LiCuZnTe₂ (space group R3m) by r²SCAN → calculated electronic band gap 1.1 eV
Cd(NH3)2F2 (space group C2) by HSE06 → calculated electronic band gap 5.3 eV
NaAlP₂ (space group P2₁2₁2₁) by HSE06 → calculated electronic band gap 1.9 eV
NaAgAu2Ti2O6 (space group C2) by HSE06 → calculated electronic band gap 2.0 eV
Ca₇Mg₂Te₄Se₅ (space group Imm2) by an optimally tuned hybrid with spin-orbit coupling → calculated electronic band gap 2.9 eV
Ba12Al14O33 (space group P1) by HSE06 → calculated electronic band gap 4.2 eV
Ba₅Ta₂O₉I₂ (space group P6₃/mmc) by HSE06 → calculated electronic band gap 5.3 eV
YCuS2 (space group Pnma) by HSE06 → calculated electronic band gap 2.7 eV